Calculated properties

Crystal & System & Theory & Remark & Electron affinity [eV] \\
\hline
Sb2 Se2 Te1 & freestanding sheet, -0.8% biaxial strain in its plane & DFT (PBEsol) & doubtful & 4.58 \\
Pb2NBr & sheet & DFT (PBEsol) & - & 4.77 \\
Hf1 S2 Se2 Zr1 & freestanding sheet, +3% biaxial strain in its plane & optB88-vdW & doubtful & 5.29 \\
Bi2 Ge1 Te4 & freestanding sheet, +2% uniaxial strain along a shortest lattice vector & SCAN & doubtful & 4.47 \\
Bi1 S3 Sb1 & freestanding sheet & DFT (PBEsol) & doubtful & 5.33 \\
Bi1 Ge1 Sb1 Te4 & freestanding sheet & hybrid DFT (HSE06) & doubtful & 4.66 \\
ordered InSe0.5S0.5 & freestanding sheet, +2% biaxial strain in its plane & HSE03 & doubtful & 4.69 \\
Bi1 I6 Sb1 & freestanding sheet & DFT (PBE) & - & 4.03 \\
S4 Sn1 Zr1 & freestanding sheet & HSEsol & - & 6.20 \\
CaCdCl4 & sheet & hybrid DFT (HSE06) & - & 3.51 \\
ordered W0.5Mo0.5O3 & freestanding sheet, +1.6% biaxial strain in its plane & PW91 & doubtful & 8.74 \\
Sb2 Se2 Sn1 Te2 & freestanding sheet, +0.8% uniaxial strain along a shortest lattice vector & DFT (LDA) & doubtful & 4.71 \\
Bi1 Cl4 Na1 & freestanding sheet & PBEsol+D3 & - & 4.67 \\
AlGaP2S6 & sheet & DFT (LDA) & - & 3.85 \\
Bi2 Sn1 Te4 & freestanding sheet & DFT (PBEsol) & - & 4.39 \\
S2 Zr1 & freestanding sheet, +1.2% uniaxial strain in its plane, at right angles to a shortest lattice vector & DFT (LDA) & - & 5.46 \\
Hf1 S1 Se5 Sn2 & freestanding sheet & DFT (PBE) & doubtful & 5.64 \\
O1 Zn1 & freestanding sheet, +3% biaxial strain in its plane & HSE06@PBE & - & 3.54 \\
Cr1 Ge1 Te3 & freestanding sheet & DFT (PBEsol) & - & 4.69 \\
LaYGeI2 & sheet & HSE03 & doubtful & 4.22 \\
Bi4 S1 Se2 Te3 & freestanding sheet & DFT (PBE) & doubtful & 4.81 \\
Ge1 Sb2 Se4 & freestanding sheet & PBE0@PBE & doubtful & 4.41 \\
Pb1 Se1 & freestanding sheet & DFT (PBE) & doubtful & 4.50 \\
Al2 Ga1 In3 Se6 & freestanding sheet, +0.75% uniaxial strain along a shortest lattice vector & DFT (PBE) & doubtful & 4.54 \\
Mo1 S2 Se1 Te1 W1 & freestanding sheet & DFT (PBE) & doubtful & 4.37 \\
In4Ga2Se5S & sheet, -1.5% biaxial strain in its plane & PBE0@PBE & doubtful & 3.43 \\
S1 Se1 Sn1 & freestanding sheet & HSE06@PBE & doubtful & 5.01 \\
ZrSn3S8 & sheet, +1.5% uniaxial strain in its plane, at right angles to a shortest lattice vector, other dimensions held & DFT (LDA) & - & 6.24 \\
HfPtSSe3 & sheet & HSE06@PBE & doubtful & 4.65 \\
Cd1 F2 & freestanding sheet, +1.6% uniaxial strain along a shortest lattice vector & RPBE & - & 4.61 \\
ordered WS1.5Se0.5 & freestanding sheet, -1% uniaxial strain in its plane, at right angles to a shortest lattice vector & optB88-vdW & doubtful & 3.59 \\
Ga1 Te1 & freestanding sheet & DFT (PBEsol) & - & 3.82 \\